Simulation summary

Calculations on PdTa$_{2}$S$_{5}$ (#12) with DFT-r2SCAN yield an elastic constant (C46) of -0.4 GPa.